the Cs$_{2}$AgVS$_{4}$(010) surface (space group Fddd) (7.0 Å thin film) was studied in HISS, where its IP equals 5.21 eV. Within SCAN+rVV10, CsNaCdO$_{2}$ (space group C2/c) is found to have an electron effective mass m* of 0.33 m_e. Within DFT-PBEsol, a (11-20) film of Co$_{2}$Ni$_{7}$ (~8 Å thick ({211} of the parent cubic lattice)) is found to have a mean density of states in a window of roughly ±0.2 eV centred on E$_{F}$ of 1.325 states/eV per atom, a degree of spin polarisation around E$_{F}$ of -73.49 % and a largest on-site spin moment of 1.833 μB. Within r²SCAN+rVV10, indium replacing magnesium (4-fold site) in Mg$_{3}$BN$_{3}$ (space group P4/mmm) (substitution level 1/24) is found to have a substitution energy E$_{sub}$ of 2.60 eV. Within r²SCAN+SOC, the Sc$_{2}$Pd$_{2}$Ag(100) surface (space group P4/mbm) (11.0 Å thin film) (remark: doubtful: it includes the strain energy of another functional's geometry) is found to have a surface formation energy of 1.49 J/m^2. Within hybrid DFT (HSE06), the CsCl-type LaAg(110) surface (space group Pm$\bar{3}$m) (15.9 Å thin film) is found to have a calculated band gap of 0.00 eV. Experiment gives bulk LaAg (Pm-3m) a band gap of 0 eV (a metal, no gap). Within TM, the Y$_{4}$ZnAl$_{3}$(110) surface (space group P4/mmm) (12.4 Å thin film) is found to have a calculated band gap of 0.00 eV. Pb3SnS3Se (space group R3m) was studied in DFT (r2SCAN), where its cell length a equals 4.232 Å and its unit-cell parameter c equals 41.49 Å.